Computed values

According to r2SCAN meta-GGA, Pd13Al2 (P-1) has a density of 10.81 g/cm³, an energy above competing phases of 19 meV/atom, a cohesive energy of 4.38 eV/atom and a states at Fermi level of 1.06 per eV per atom.

According to DFT (PBEsol), ScMn2Al5 (I4/mmm) has a volume of 15 Å³/atom.

At the r2SCAN+rVV10 level, Th3AsTe3 (P21/m) shows an energy of formation of -1.4 eV/atom.

At the r2SCAN+rVV10 level, TiO (P-62m) shows a calculated band gap of 0.0 eV.

According to r2SCANh, Mg16In8AsP7N32 (Cm) has a volume of 12 Å³/atom.

According to r2SCAN+rVV10, rock salt MgS (Fm-3m) has a density of 2.68 g/cm³, an energy above competing phases of -846 meV/atom and a cohesive energy of 4.15 eV/atom. Measurements on it find a density of 2.68 g/cm³ (cubic, 298 K) and a cohesive energy of 185 kcal/mol (298 K).

According to RPBE, HfPtAl (11-21) (P-62m) (remark: on the PtAl side of (11−21), with the saddle 0.39 eV below the gas) has a barrier to splitting gaseous CO in RPBE of 0.00 eV.

According to r2SCAN meta-GGA, cubic Rb2Se (211) has a surface energy of 0.3 J/m2.

According to r2SCAN meta-GGA, LaBN2 (1-10) (P-1) has an ionization energy of 3.8 eV.

At the r2SCAN meta-GGA level, Ni4Pt (Imma) shows a volume of 12 Å³/atom.

At the HSE06+D3 level, LiSbS (P4/nmm) shows a volume of 21 Å³/atom.

At the a constant relaxation time in r2SCAN with spin-orbit coupling level, CuPt-ordered GaAlAs2 (temperature: 300, doping: 20) shows a Seebeck coefficient with 10²⁰ electrons per cm³ at 300 K from the bands alone of -73 μV/K and a Seebeck coefficient with 10²⁰ holes per cm³ at 300 K from the bands alone of 117 μV/K.